Ru2Al2Si (I4mm)
functional: r²SCAN
bulk modulus: 213 GPa

orthorhombic TlHf2S4 (Pnma)
functional: r²SCAN
bulk modulus: 69 GPa

cubic Ti3Co4Al8 (Fm-3m)
functional: r²SCAN
bulk modulus: 158 GPa

TiSi2As2SeS (Pnma)
functional: r²SCAN
bulk modulus: 28 GPa

rhombohedral Zn3BeTe4 (R3m)
functional: r²SCAN+rVV10
bulk modulus: 54 GPa

orthorhombic ordered Sr0.25Ca0.75Lu2O4 (Pmc21)
functional: r²SCAN
bulk modulus: 129 GPa

monoclinic AgAl4O7 (C2/m)
functional: r²SCAN
bulk modulus: 168 GPa

tetragonal Ti2Pd9Sb (P4/mmm)
functional: r²SCAN
bulk modulus: 182 GPa

cubic MgZrCu4 (F-43m)
functional: DFT-LDA
bulk modulus: 145 GPa

tetragonal ZrZnAl2 (P4/mmm)
functional: r²SCAN
bulk modulus: 112 GPa

monoclinic NaSr5Ca2MnMo7O32 (P2)
functional: r²SCAN+rVV10
bulk modulus: 73 GPa

monoclinic Pb6S5 (C2/m)
functional: r²SCAN+rVV10
bulk modulus: 48 GPa

rhombohedral LiIrPt3Zn3 (R-3m)
functional: r²SCAN
bulk modulus: 188 GPa

trigonal CoIr2 (P-3m1)
functional: r²SCAN
bulk modulus: 312 GPa

trigonal Co5Ir (P-3m1)
functional: r²SCAN
bulk modulus: 232 GPa

Fe14BeZn (P4/mmm)
functional: r²SCAN
bulk modulus: 163 GPa